When tetragonal Ag2Ta3 (I4/mmm, tetragonal) is calculated with EAM (force field) (remark: doubtful: it relaxed to a cell whose proportions differ from the given one's by over 8%), the volume is 18.3 Å³/atom.
When Mn3Ge (P63/mmc) (+2.4% uniaxial strain along [1-100], other dimensions held) is calculated with EV93, the density of states within about 0.2 eV of the Fermi level is 0.827 states/eV per atom, the spin polarisation near the Fermi level is -0.54 % and the largest spin moment on one atom is 1.709 μB. In the lab, unstrained Mn3Ge (hexagonal, P63/mmc) shows an ordered moment of 2 μB (for Mn, neutron diffraction).
We ran HSE06+D3(BJ) on monoclinic C2H8FN4O4P (Cc, monoclinic) (at 4.5 GPa) and found that its theoretical smallest direct gap is 6.506 eV.
When hexagonal VMo3S8 (P-6m2, hexagonal) (at 4.5 GPa) is calculated with DFT (LDA), the density of states within about 0.4 eV of the Fermi level is 0.225 states/eV per atom and the largest spin moment on one atom is 0.000 μB.
We ran r2SCAN+rVV10 on tetragonal AlFeSc2C (P4/mmm, tetragonal) and found that its volume is 14.9 Å³/atom.
We ran PET-OMat-S (machine-learned potential) on Fe3Co2Pt4Ni3 (P2/m) (remark: without LO-TO splitting) and found that its top optical phonon is 245 cm-1.
We ran DFT-PBEsol on trigonal Ni3Pt2Ge4 (P3m1, trigonal) and found that its lowest optical phonon at the zone centre (negative if imaginary) is 46.77 cm⁻¹.
We ran rev-vdW-DF2 on triclinic C10H14O4Pt (P-1, triclinic) (-0.8% biaxial strain in the (001) plane) and found that its theoretical smallest direct gap is 2.401 eV.
We ran DFT-PBEsol on monoclinic AuAg2RbS2 (C2/m, monoclinic) (C2/m order with 33% unlike pairs) and found that its hole mass (harmonic mean over directions) is 0.486 m_e and its energy relative to the C2/m order with 67% unlike pairs is 6.719 meV/atom.
We ran HSE12 on C16H4F6P2Se2 (P-1) (at 3 GPa) and found that its mean electron mass is 2.74 m_e.
When fcc argon (Fm-3m, cubic) is calculated with HISS, the theoretical smallest direct gap is 11.04 eV and the hole mass (harmonic mean over directions) is 3.595 m_e. Measurements on it find a band gap of 13.85 eV (solid, exciton series limit, solidified gas, electron energy loss).
We ran DD-r2SCANH on NaLaZr2O6 (R3) and found that its theoretical band gap is 6.33 eV.
When monoclinic HgNaS (C2/m, monoclinic) (on the lattice of NaHgSe) is calculated with DFT-PBEsol, the mean distance to the nearest neighbour is 2.536 Å and the mean distance from the S site to its first shell of neighbours is 2.382 Å.
When trigonal Bi2AcLi2K (P-3m1, trigonal) is calculated with DFT-PBEsol, the hole mass (harmonic mean over directions) is 0.181 m_e.
When tetragonal Zn5AgIr2 (I4/mmm, tetragonal) (-0.5% uniaxial strain along [100]) is calculated with MS0, the density of states within about 0.2 eV of the Fermi level is 0.363 states/eV per atom.
We ran vdW-DF-C09 on monoclinic Nb3WS7Te (Pm, monoclinic) (+2.4% biaxial strain in the (001) plane, other dimensions held) and found that its density of states within about 0.4 eV of the Fermi level is 0.609 states/eV per atom.
We ran DFT (LDA) on orthorhombic CBr2Se4 (Pna21, orthorhombic) (+0.75% uniaxial strain along [010]) and found that its theoretical band gap is 1.35 eV.
We ran DFT (LDA) on rhombohedral Bi2In3Au9Sb (R3, rhombohedral) (at 4 GPa) and found that its density of states within about 0.4 eV of the Fermi level is 0.331 states/eV per atom.
When rhombohedral Ni2Te3 (R-3m, rhombohedral) (at 4.5 GPa) is calculated with rev-vdW-DF2, the volume is 20.2 Å³/atom.
We ran WC on tetragonal SnCdTe2 (P4/mmm, tetragonal) (on the lattice of PbSnTe2) and found that its density of states within about 0.2 eV of the Fermi level is 0.275 states/eV per atom and its mean Fermi velocity is 5.494 10⁵ m/s.
When tetragonal AlNi6Cr (P4/mmm, tetragonal) is calculated with DFT-PBEsol, the theoretical band gap is 0.00 eV.
We ran DFT-r2SCAN on cubic AuRuSc2 (Pm-3m, cubic) and found that its density is 9.055 g/cm³, its mean distance to the nearest neighbour is 2.800 Å and its lattice constant a is 6.578 Å.
We ran PET-OMat-S (machine-learned potential) on tetragonal Al2CS (P-4m2, tetragonal) and found that its bulk modulus is 112 GPa.
When tetragonal Ag2BaGeSe4 (I-42m, tetragonal) is calculated with DFT-HSE06, the energy of formation is -0.86 eV/atom.